Calculated properties

Within r²SCAN, an O atom (bonded to 3 In and 1 Zn; 2.46 Å from the defect) at an O vacancy holding one H (charge -1; as H on metal; the missing O was bonded to 1 In, 1 Ga and 2 Zn; nearest metals Zn at 1.7 Å, Zn at 1.8 Å, Ga at 1.8 Å, In at 2.6 Å and Zn at 3.3 Å) in amorphous InGaZnO4 (cooled at 270 K/ps) (remark: not checked against measurements; a learned potential made the glass; it may ionize in a larger cell; metals trap two of the electrons, and in HSE06 such forms are almost never as stable as charge +1; without the cell's charged background, about 0.2 eV higher per unit of positive charge; with the core hole its sign may differ) is found to have an O 1s BE shift (initial state only) vs. mean O BE of the defect-free film of 0.40 eV and an initial-state O 1s core-level shift (CLS) from the same atom's binding energy in the pristine structure of 0.18 eV.